Calculated properties

Compound  Space group  Theory  Largest local moment [Bohr magnetons]  Magnetisation μ0M [T]  Energy change from FM to the most stable non-FM ordering [meV per magnetic atom]  experimental value
rhombohedral manganese monochloride  No. 166  r2SCAN+U+rVV10  4.37  0.00  -309  -
orthorhombic potassium tetrafluoroferrate(III)  No. 36  r2SCAN meta-GGA  3.92  0.00  -104  -
MnWO4  I41md  r2SCAN+U  4.06  0.00  -12  MnWO4 (P2/c): ordered moment 4.42 μB (for Mn)
CsKCoO3  P21/m  r2SCANh  2.90  0.00  -291  -